[DD-RSH-CAM] ZnInGaO₄ (IGZO) [R3m, No. 160], point defect Ba_Zn: distance between Ba and its nearest neighbor O in the +2 charge state = 2.35 angstrom, Δr(Ba) from the lattice site, q = +2 = 1.00 angstrom, distance between Ba and its nearest neighbor O in the +1 charge state = 2.32 angstrom, Δr(Ba) from the lattice site, q = +1 = 0.26 angstrom, distance between Ba and its nearest neighbor O in the 0 charge state = 2.33 angstrom, Δr(Ba) from the lattice site, q = 0 = 0.22 angstrom